{"compound": "Pca2_1 ZrO2 (100) slab in vacuum (4 cation layers)", "system": "polar axis c, with 2 × (O replaced by 2 F) on each face per 26 Å² cell", "method": "PBEsol on r2SCAN+rVV10 geometries", "remark": "not checked against measurements; the bare film is only metastable", "energy change from the bare film (per O replaced by 2 F, taking up HF and giving off H2O, negative if favorable) [eV]": -2.258}
{"compound": "Pca2_1 HfO2 (011) slab in vacuum (4 cation layers)", "system": "polar axis c, 1×2 cell, with 1 × (O²⁻ added on the positive face and O²⁻ taken off on the negative face) per 74 Å² cell, faces named by its polarization as cut", "method": "r2SCAN+rVV10", "remark": "not checked against measurements; the film left that phase as it relaxed, and what it became depends on the search; the bare film is only metastable", "energy change from the bare film (per pair of charges put on the faces, negative if favorable) [eV]": -2.632}
{"compound": "a free-standing (100) film of 6 cation layers cut from antipolar orthorhombic (Pbca) Hf0.5Zr0.5O2", "system": "indexed on a 10.0 × 5.2 × 5.1 Å cell, Hf and Zr in alternate planes, with 1 × (O replaced by NH) on each face per 27 Å² cell", "method": "one-shot HSE06 on r2SCAN+rVV10 orbitals and geometries", "remark": "not checked against measurements; the bare film is only metastable", "energy change from the bare film (per O replaced by NH, taking up NH3 and giving off H2O, negative if favorable) [eV]": 1.105}